First-principles data

Fe5PtPd3Ni [P4mm] | r²SCAN | formation energy -0.15 eV/atom
Fe4CoAl [P4/mmm] | r²SCAN | density of states within about 0.2 eV of the Fermi level 0.560 states/eV per atom | spin polarisation near the Fermi level -44.47 % | largest spin moment on one atom 2.911 μB
VWPd [No. 129] | PET-OMat-S (machine-learned potential) | bulk modulus 190 GPa
Zr₂Sn [No. 140] | PBEsol | bulk modulus 112 GPa
TiRu₂Ni₂Al₃ [No. 8] | LDA | density of states within about 0.4 eV of the Fermi level 0.469 states/eV per atom
Y2RhSi2, (100) film, about 13 Å thick (on the ordered crystal's own axes) | r²SCAN | density of states within about 0.2 eV of the Fermi level 0.624 states/eV per atom
(001)-oriented TlCdBr₃ surface [No. 62], t_film = 22.8 Å | HSE06 | ionization energy 6.84 eV
RuCoNi₂ [No. 166] | r²SCAN | net magnetic moment 0.80 μB/atom
La₃SeO₃ [No. 148], neutral O monovacancy, 28 atoms per supercell, pure elements as reference | r2SCAN+D4 | formation energy 6.67 eV
Nb₂MoSe₆ [No. 12] | r2SCAN+D3(BJ) | mean spacing of the layers 6.420 Å
RbLiZnO₂ [No. 119], Cd substitutional on Li, on 1 of 5 sublattice sites | PBEsol | substitution energy 4.07 eV
ScBr₂I [No. 12], nanosheet, 2-layer slab | HSE06+D3 | calculated smallest direct gap 3.878 eV
Rh₈Pt₃ [No. 12], Au substitutional on Rh (site 1 of 4), on 1 of 24 sublattice sites | optPBE-vdW (remark: doubtful: it includes the strain energy of another functional's geometry) | substitution energy 0.61 eV
Ga₅Al₃Se₄S₄ [No. 156], Te substitutional on S (site 1 of 4), on 1 of 12 sublattice sites | PET-OMat-S+D3(BJ) (machine-learned potential) | substitution energy 1.28 eV
(010)-oriented AgCuAl surface [No. 11], t_film = 4.4 Å | r²SCAN | calculated band gap 0.00 eV
Mg₉LaRh₃ [No. 2], neutral Mg monovacancy (next to 1 La, 6 Mg and 3 Rh), 26-site supercell | HSEsol | density of states within about 0.4 eV of the Fermi level 0.422 states/eV per atom
Cs4MgP2 [R-3m] | WC | volume 42.6 Å³/atom
Y₅Sc₃As₄P₄ [No. 12] | HSE06 | energy of mixing from Y5Sc3As8 and Y5Sc3P8 in the R-3m structure 7.117 meV/atom
HfCrCo [No. 38], Mn substitutional on Co (next to 2 Co, 4 Cr and 6 Hf), on 1 of 12 sublattice sites | r²SCAN | lattice constant a 8.193 Å | lattice constant b 4.944 Å | lattice constant c 8.223 Å | mean distance from the doped site to its 12 nearest neighbours 2.670 Å | change in volume per atom 0.181 %
(110)-oriented TiPt₂Cu surface [No. 123], t_film = 6.8 Å | EAM (force field) | surface energy 1.94 J/m2
In₂AsSb [No. 1], Sn substitutional on Sb (site 1 of 2), on 1 of 8 sublattice sites | HSE06 | substitution energy 1.21 eV
Au₂InAl₃ [No. 115], Mg substitutional on In, on 1 of 4 sublattice sites | AM05 (remark: doubtful: it includes the strain energy of another functional's geometry) | substitution energy -0.40 eV
(100)-oriented RuCo₄Ni₂ surface [No. 107], t_film = 3.8 Å | PBEsol | surface energy 2.87 J/m2
Mg₂TaPd₉ [No. 123], neutral Pd monovacancy (site 1 of 4), 24-site supercell | MS-PBEl | density of states within about 0.4 eV of the Fermi level 0.709 states/eV per atom